HSE03 predicts that a (100)-oriented CoCuAl surface (space group No. 11) (film 11.5 angstroms in thickness) has a computed band gap of 0.00 eV. DFT (r2SCAN) gives Pb4MgSe3S2 (space group No. 1) a computed band gap of 1.23 eV.